Within r2SCAN meta-GGA, TlCdVO4 (P1, triclinic) is found to have a calculated smallest direct gap of 3.36 eV.

Within HSE06 hybrid DFT, LiBe3O2F3 (I-4m2) is found to have a calculated smallest direct gap of 8.79 eV.

Na4CrSe2Br3 (R-3m) was studied in r²SCAN+rVV10, where its calculated smallest direct gap equals 1.60 eV.

Within HSE06 hybrid DFT, scheelite SrWO4 (I41/a) is found to have a calculated smallest direct gap of 6.06 eV.